Calculated properties

DFT (r2SCAN) run on amorphous InGaZnO4 quenched at 3 K/ps, In atom (bonded to 5 O; 3.66 Å from the defect) at interstitial H (charge +1; as a hydroxyl; nearest metals Zn at 2.3 Å, Ga at 2.4 Å, Zn at 2.4 Å, In at 2.6 Å and Zn at 2.7 Å) (remark: such values missed their lab check, which had only other elements; a learned potential made the glass) finished: ¹¹⁵In quadrupolar coupling constant C_Q = 303 MHz, quadrupole asymmetry parameter η = 0.50